Simulation summary

compound & case & theory & remark & lowest work of separation over all cuts [J m⁻²] \\
\hline
CsCl-type IrAl(110) / 7.9 F atoms nm⁻² / CsCl-type IrAl(110) & stacking from bottom to top, close-packed rows parallel & DFT-PBEsol & the same calculation in r2SCAN missed its lab check; an idealized interface; the parted faces rebuild; a lower structure may exist & 2.62 \\